Simulation summary

With B1WC, we obtain for cubic CoRb3H6 (Fm-3m) ((111) plane strained biaxially by +1.2%) a strong-absorption edge at α = 10 × 10⁴ cm⁻¹ of 5.628 eV, a R(589 nm) of 8.018 %, a RI at 589 nm of 1.790, a 589 nm extinction coefficient of 0.000, a RI at 193 nm of 2.189 and a 193 nm extinction coefficient of 1.482. Measurements on unstrained SnSe (Pnma) find a refractive index of 3.595 (extrapolated to infinite wavelength). Calculations on α-SnSe (applied [100]–[010] shear of +2.4%) with HSE06 hybrid DFT yield a strong-absorption edge at α = 10 × 10⁴ cm⁻¹ of 1.774 eV, a R(589 nm) of 46.21 %, a RI at 589 nm of 4.988, a 589 nm extinction coefficient of 1.112, a RI at 193 nm of 1.222 and a 193 nm extinction coefficient of 2.473. Calculations on Li7TaO6 (R3) (+0.75% shear strain between [0001] and [11-20]) with DSH yield a strong-absorption edge at α = 10 × 10⁴ cm⁻¹ of 8.031 eV, a R(589 nm) of 6.828 %, a RI at 589 nm of 1.708, a 589 nm extinction coefficient of 0.000, a RI at 193 nm of 1.944 and a 193 nm extinction coefficient of 0.000. Calculations on cubic HF (Fm-3m) (under 1.5 GPa) with HSE12 yield a strong-absorption edge at α = 10 × 10⁴ cm⁻¹ of 6.369 eV, a R(589 nm) of 8.231 %, a RI at 589 nm of 1.805, a 589 nm extinction coefficient of 0.000, a RI at 193 nm of 2.138 and a 193 nm extinction coefficient of 0.158. With HSE06 hybrid DFT, we obtain for rhombohedral MnNiCa3O6 (R-3c) ((11-20) plane strained biaxially by -3.6%, remaining dimensions unchanged) (remark: not the ground state) a strong-absorption edge at α = 10 × 10⁴ cm⁻¹ of 4.938 eV, a R(589 nm) of 12.42 %, a RI at 589 nm of 2.088, a 589 nm extinction coefficient of 0.000, a RI at 193 nm of 2.138 and a 193 nm extinction coefficient of 0.866. Calculations on M'-TaLuO4 ((010) plane strained biaxially by -0.75%) with r2SCAN meta-GGA yield a strong-absorption edge at α = 10 × 10⁴ cm⁻¹ of 5.086 eV, a R(589 nm) of 14.06 %, a RI at 589 nm of 2.200, a 589 nm extinction coefficient of 0.000, a RI at 193 nm of 2.511 and a 193 nm extinction coefficient of 0.947. Calculations on trigonal Nb3KRb2O9 (P3m1) (under 3 GPa) with r2SCAN meta-GGA yield a strong-absorption edge at α = 10 × 10⁴ cm⁻¹ of 3.681 eV, a R(589 nm) of 16.87 %, a RI at 589 nm of 2.394, a 589 nm extinction coefficient of 0.000, a RI at 193 nm of 0.903 and a 193 nm extinction coefficient of 0.740. Calculations on Li2InAlSSe3 (P1) with r2SCAN meta-GGA yield a strong-absorption edge at α = 10 × 10⁴ cm⁻¹ of 3.468 eV, a R(589 nm) of 17.32 %, a RI at 589 nm of 2.425, a 589 nm extinction coefficient of 0.000, a RI at 193 nm of 2.280 and a 193 nm extinction coefficient of 1.727.